Calculated properties

According to PBEsol at r2SCAN's lattice, P on Al's site in alpha-Al2O3 (R-3c) (charge 0, C3 symmetry, atom: the defect's P, with 3 O as neighbours) has a highest local vibrational mode (LVM) frequency with only this atom allowed to move (80-site supercell, single-k-point sampling) of 409 cm⁻¹.
According to r²SCAN, Zn on Ga's site next to interstitial H in zinc-blende GaP (F-43m) (charge 0, C3v symmetry, atom: the defect's H, with 1 P and 1 Zn as neighbours) has a largest wavenumber from the one-atom partial Hessian (rest of the lattice frozen) of 2415 cm⁻¹, an Einstein-oscillator wavenumber ν̃_E for one atom vibrating along its second-stiffest axis in an otherwise rigid lattice of 405 cm⁻¹ and an Einstein-oscillator wavenumber ν̃_E for one atom vibrating along its axis of smallest force constant in an otherwise rigid lattice of 403 cm⁻¹.
According to PBEsol at r2SCAN's lattice, nitrogen at the oxygen position complexed with sulfur at the oxygen position in alpha-quartz SiO2 (P3_221, #154) (charge 0, C1 symmetry, atom: the defect's N, with 2 Si as neighbours) has a largest wavenumber from the one-atom partial Hessian (rest of the lattice frozen) of 1008 cm⁻¹.
According to r²SCAN, an oxygen interstitial complexed with an oxygen interstitial in baddeleyite-type HfO2 (charge -2, C1 symmetry, atom: one of the defect's two O, with 1 O and 3 Hf as neighbours) has a largest wavenumber from the one-atom partial Hessian (rest of the lattice frozen) of 751 cm⁻¹, an Einstein-oscillator wavenumber ν̃_E for one atom vibrating along its second-stiffest axis in an otherwise rigid lattice of 592 cm⁻¹ and an Einstein-oscillator wavenumber ν̃_E for one atom vibrating along its axis of smallest force constant in an otherwise rigid lattice of 481 cm⁻¹.
According to PBEsol at r2SCAN's lattice, P on C's site next to Sc on Si's site in 4H-SiC (P63mc) (4H polytype, charge +1, Cs but nearly C3v symmetry, atom: the defect's P, with 3 Si and 1 Sc as neighbours) has a largest wavenumber from the one-atom partial Hessian (rest of the lattice frozen) of 436 cm⁻¹.
According to r²SCAN, interstitial C next to interstitial C in diamond cubic Si (Fd-3m) (charge -1, C2h symmetry, atom: the defect's C with the shorter distance to its nearest Si, with 3 Si as neighbours) has a largest wavenumber from the one-atom partial Hessian (rest of the lattice frozen) of 1052 cm⁻¹, an Einstein-oscillator wavenumber ν̃_E for one atom vibrating along its second-stiffest axis in an otherwise rigid lattice of 670 cm⁻¹ and an Einstein-oscillator wavenumber ν̃_E for one atom vibrating along its axis of smallest force constant in an otherwise rigid lattice of 232 cm⁻¹.
At the r²SCAN level, an oxygen interstitial in hexagonal GaN (charge 0, Cs symmetry, atom: the defect's O, with 1 N and 2 Ga as neighbours) shows a largest wavenumber from the one-atom partial Hessian (rest of the lattice frozen) of 829 cm⁻¹, an Einstein-oscillator wavenumber ν̃_E for one atom vibrating along its second-stiffest axis in an otherwise rigid lattice of 552 cm⁻¹ and an Einstein-oscillator wavenumber ν̃_E for one atom vibrating along its axis of smallest force constant in an otherwise rigid lattice of 183 cm⁻¹.
According to PBEsol at r2SCAN's lattice, sulfur at the silicon position in zinc-blende SiGe (an ordered alloy, charge +2, Td symmetry, atom: the defect's S, with 4 Ge as neighbours) has a highest local vibrational mode (LVM) frequency with only this atom allowed to move (64-site supercell, single-k-point sampling) of 228 cm⁻¹.
According to r²SCAN, C on Si's site next to Ge on Si's site in β-Si3N4 (P63/m) (charge -2, C1 symmetry, atom: the defect's C, with 3 N and 1 Si as neighbours) (remark: further local modes may be missing) has a largest wavenumber from the one-atom partial Hessian (rest of the lattice frozen) of 844 cm⁻¹, an Einstein-oscillator wavenumber ν̃_E for one atom vibrating along its second-stiffest axis in an otherwise rigid lattice of 812 cm⁻¹ and an Einstein-oscillator wavenumber ν̃_E for one atom vibrating along its axis of smallest force constant in an otherwise rigid lattice of 671 cm⁻¹.
According to r²SCAN, N on O's site next to a vacancy of In in InGaZnO4 (P2/m) (Ga and Zn ordered in rows, charge +4, C1 symmetry, atom: the defect's N, with 3 O as neighbours) (remark: the structure may be metastable in r2SCAN) has a largest wavenumber from the one-atom partial Hessian (rest of the lattice frozen) of 1277 cm⁻¹, an Einstein-oscillator wavenumber ν̃_E for one atom vibrating along its second-stiffest axis in an otherwise rigid lattice of 1058 cm⁻¹ and an Einstein-oscillator wavenumber ν̃_E for one atom vibrating along its axis of smallest force constant in an otherwise rigid lattice of 683 cm⁻¹.
At the r²SCAN level, Ga on Al's site next to interstitial H in wurtzite AlN (P63mc) (charge +1, Cs symmetry, atom: the defect's H, with 1 N as neighbours) (remark: the structure may be metastable in r2SCAN) shows a largest wavenumber from the one-atom partial Hessian (rest of the lattice frozen) of 3482 cm⁻¹, an Einstein-oscillator wavenumber ν̃_E for one atom vibrating along its second-stiffest axis in an otherwise rigid lattice of 567 cm⁻¹ and an Einstein-oscillator wavenumber ν̃_E for one atom vibrating along its axis of smallest force constant in an otherwise rigid lattice of 514 cm⁻¹.
At the r²SCAN level, C on O's site next to interstitial H in HfZrO4 (Pc) (polar orthorhombic phase, Hf and Zr in alternate (001) planes, charge -3, at a 4-fold site of O, C1 symmetry, atom: the defect's H, with 1 Zr, 2 Hf and 5 O as neighbours) (remark: the structure may be metastable in r2SCAN) shows a largest wavenumber from the one-atom partial Hessian (rest of the lattice frozen) of 1503 cm⁻¹, an Einstein-oscillator wavenumber ν̃_E for one atom vibrating along its second-stiffest axis in an otherwise rigid lattice of 1256 cm⁻¹ and an Einstein-oscillator wavenumber ν̃_E for one atom vibrating along its axis of smallest force constant in an otherwise rigid lattice of 1027 cm⁻¹.
According to r²SCAN, carbon at the oxygen position complexed with tungsten at the indium position in bixbyite In2O3 (Ia-3, #206) (charge +1, C1 symmetry, atom: the defect's C, with 1 W, 3 In and 1 O as neighbours) has a largest wavenumber from the one-atom partial Hessian (rest of the lattice frozen) of 965 cm⁻¹, an Einstein-oscillator wavenumber ν̃_E for one atom vibrating along its second-stiffest axis in an otherwise rigid lattice of 471 cm⁻¹ and an Einstein-oscillator wavenumber ν̃_E for one atom vibrating along its axis of smallest force constant in an otherwise rigid lattice of 443 cm⁻¹.
At the r²SCAN level, a hydrogen interstitial in wurtzite BeO (charge -1, C3v symmetry, atom: the defect's H, with 3 Be as neighbours) shows a largest wavenumber from the one-atom partial Hessian (rest of the lattice frozen) of 2042 cm⁻¹, an Einstein-oscillator wavenumber ν̃_E for one atom vibrating along its second-stiffest axis in an otherwise rigid lattice of 2037 cm⁻¹ and an Einstein-oscillator wavenumber ν̃_E for one atom vibrating along its axis of smallest force constant in an otherwise rigid lattice of 1648 cm⁻¹.
At the r²SCAN level, nitrogen at the selenium position complexed with a hydrogen interstitial in 2H-WSe2 (2H polytype, at the measured lattice, charge 0, C3v symmetry, atom: the defect's N, with 1 H and 3 W as neighbours) shows a largest wavenumber from the one-atom partial Hessian (rest of the lattice frozen) of 1064 cm⁻¹, an Einstein-oscillator wavenumber ν̃_E for one atom vibrating along its second-stiffest axis in an otherwise rigid lattice of 574 cm⁻¹ and an Einstein-oscillator wavenumber ν̃_E for one atom vibrating along its axis of smallest force constant in an otherwise rigid lattice of 570 cm⁻¹.